Simulation summary

When K2B3C13 (P6/mmm) is calculated with DFT (r2SCAN), the density ρ is 1.83 g/cm³, the decomposition energy ΔE_d (compound minus competing phases) is 35 meV atom⁻¹, the cohesive energy per atom is 6.73 eV/atom and the density of states at the Fermi level is 0.17 per eV per atom.
In the lab, Nb2O5 (phase not stated) shows a density of 4.47 g/cm³ (theoretical (fully dense)) and a cohesive energy of 6.79 eV per atom. When Nb2O5 (I4mm) is calculated with DFT (r2SCAN), the density ρ is 4.43 g/cm³, the decomposition energy ΔE_d (compound minus competing phases) is 16 meV atom⁻¹ and the cohesive energy per atom is 6.74 eV/atom.
When Al2SiS2 (P-3m1) is calculated with r2SCAN+D4, the density ρ is 2.24 g/cm³ and the decomposition energy ΔE_d (compound minus competing phases) is 37 meV atom⁻¹.
We ran r2SCAN+rVV10 on CaYSi2Te6 (R3) and found that its density ρ is 4.86 g/cm³, its decomposition energy ΔE_d (compound minus competing phases) is 86 meV atom⁻¹, its cohesive energy per atom is 3.90 eV/atom and its density of states at the Fermi level is 0.70 per eV per atom.
When LiAgZn4Al2O8 (P21) is calculated with DFT (r2SCAN), the density ρ is 5.02 g/cm³, the decomposition energy ΔE_d (compound minus competing phases) is 42 meV atom⁻¹ and the cohesive energy per atom is 4.58 eV/atom.
We ran DFT (r2SCAN) on ErRuH5 (C2/m) and found that its density ρ is 6.96 g/cm³ and its decomposition energy ΔE_d (compound minus competing phases) is -27 meV atom⁻¹.
When ordered TlIn0.75Al0.25S2 (Cc) is calculated with r2SCAN+rVV10, the density ρ is 5.60 g/cm³.
We ran DFT (r2SCAN) on NaY7Ag2Si6As4 (R3m) and found that its density ρ is 4.99 g/cm³, its decomposition energy ΔE_d (compound minus competing phases) is 59 meV atom⁻¹, its cohesive energy per atom is 4.74 eV/atom and its density of states at the Fermi level is 0.36 per eV per atom.